First-principles data

Task: estimate the r²SCAN result for the (11-20) surface of NbAu2Ag (R3m) (7.3 Å film).
Answer: E_vac − E_F 4.48 eV

Q: What does MS-PBEl give for AlB2-type tungsten diboride (P6/mmm)?
A: The mean density of states in a window of roughly ±0.4 eV centred on E_F is 0.441 states/eV per atom.

Q: What does rVV10 give for the (110) surface of AgAuSn (F-43m) (13.6 Å film)?
A: The E_vac − E_F is 4.63 eV.

Task: estimate the PBEsol result for Sc4Zn3Al (R-3m).
Answer: heat of formation -0.41 eV/atom

Task: estimate the PBEsol result for a neutral hafnium-on-titanium antisite (HfTi) (next to 1 Hf, 6 In and 5 Ti) in monoclinic Hf2 In3 Ti4 (C2/m) (27-atom simulation cell, with respect to the elemental phases).
Answer: formation energy -0.01 eV

Task: estimate the HSE06 result for orthorhombic Ag2 Fe1 La5(010) surface (Pbam) (6.1-Å-thick slab) (remark: doubtful: it includes the strain energy of another functional's geometry).
Answer: E_surf 0.65 J m⁻²

Task: estimate the r2SCAN+rVV10 result for a neutral Pd vacancy in 1T-PdSe2 (P-3m1) (27-atom cell, Se-rich).
Answer: formation energy 1.63 eV

Q: What does r²SCAN give for Mn2Ni12InGa (I4/mmm)?
A: The density is 8.970 g/cc, the average nearest-neighbour interatomic distance is 2.504 angstrom, the lattice parameter a is 5.104 angstrom, the lattice parameter c is 14.20 angstrom, the mean nearest-neighbour (NN) distance of gallium for a coordination number of 12 is 2.534 angstrom and the mean nearest-neighbour (NN) distance of indium for a coordination number of 12 is 2.580 angstrom.

Task: estimate the r2SCAN+SOC result for Cd substituting for Sn in ZrIrSn (P-62c) (1 in 12) (remark: doubtful: it includes the strain energy of another functional's geometry).
Answer: ΔE_sub 0.93 eV

Task: estimate the PET-MAD-S 1.6 (machine-learned potential) result for NbGaF6 (Fm-3m).
Answer: mean atomic volume 23.9 Å³/atom

Task: estimate the optPBE-vdW result for tetragonal Ga2 La1 Y1(110) surface (P4/mmm) (15.3-Å-thick slab) (remark: doubtful: it includes the strain energy of another functional's geometry).
Answer: E_surf 1.01 J m⁻²

Q: What does rVV10 give for a neutral missing hafnium atom (VHf) (site 1 of 4) in trigonal Hf4 S9 Te1 Zr1 (P3m1) (45-atom host supercell)?
A: The mean density of states in a window of roughly ±0.4 eV centred on E_F is 0.076 states/eV per atom.